Computed values

Compound & Symmetry & System & Functional & Remark & Result \\
\hline
Au & Fm-3m & - & LDA (VWN) & - & average DOS within approximately ±0.4 eV of the Fermi level 0.292 states/eV per atom \\
CoNbP & Pnma & (010)-oriented surface, 7.1 Å thick & hybrid DFT (HSE06) & doubtful: the gap is so narrow that the bands may be crossed or inverted & calculated band gap 0.1 eV \\
In$_{4}$Se$_{3}$S & - & ultrathin sheet & DFT-LDA & doubtful & electron affinity χ 4.8 eV \\
Sn$_{2}$Ta & I4/mcm & (101)-oriented surface, 10.8 Å thick & DFT (r2SCAN) & - & mean nearest-neighbour distance 2.815 Å; z$_{max}$ − z$_{min}$ of the slab's atomic positions 9.419 Å; minimum nearest-neighbour distance 2.692 Å \\
Ni$_{6}$FeMn & P4/mmm & - & DFT (r2SCAN) & - & elastic stiffness c13 158.1 GPa; elastic stiffness c33 284.2 GPa; elastic stiffness c44 149.8 GPa; largest local magnetic moment (spin contribution) 3.619 μ_B; Poisson's ratio from the Hill-averaged bulk and shear moduli 0.274 \\
NbFe2In & Fm-3m & neutral In-on-Fe antisite, 32-atom cell, from the pure elements & DFT (r2SCAN) & doubtful: it includes the strain energy of another functional's geometry & defect formation energy 1.8 eV \\
Bi$_{4}$Si$_{3}$O$_{12}$ (bismuth orthosilicate) & I-43d & Re on the Bi site, 1/8 substitution & SevenNet-0 (machine-learned potential) & - & energy of substitution 2.5 eV \\
AgZrMg & P4/nmm & (110)-oriented surface, 11.6 Å thick & DFT (r2SCAN) & - & specific surface energy 1.4 J m-2 \\
Al$_{6}$Cu$_{3}$Rh & P3m1 & Sn on the Al site (site 1 of 6), 1/18 substitution & DFT (PBEsol) & - & average DOS within approximately ±0.4 eV of the Fermi level 0.220 states/eV per atom \\
Ga$_{3}$InSe$_{4}$ & Pm-3m & - & rSCAN & doubtful: it includes the strain energy of another functional's geometry & mixing energy relative to InSe and GaSe in the Fm-3m structure 17.29 meV per atom \\
Sc$_{4}$AsSb$_{3}$ & Cmmm & Se on the Sb site (site 2 of 2), 1/12 substitution & r2SCAN+D3(BJ) & - & average DOS within approximately ±0.4 eV of the Fermi level 0.190 states/eV per atom \\
Rh$_{2}$CaGe$_{2}$ & I4/mmm & Hf on the Ca site, 1/5 substitution & PET-OMAD-S (machine-learned potential) & - & energy of substitution 1.2 eV \\